Calculated properties

Crystal  System  Theory  Smallest Sb-Sb separation within the cluster [Å]  Nearest-neighbor distance to a surface Te atom [Å]  Total Bader charge of the cluster [e]  Hirshfeld net spin population N↑ − N↓ of the cluster [μ_B]  Binding energy of the cluster to the surface, relative to the free cluster in the same frozen geometry (positive if bound) [eV]
Sb_5 cluster on monolayer MoTe2  most stable isomer not lying flat on the surface  r2SCAN+rVV10  2.82  3.59  0.08  0.8  0.85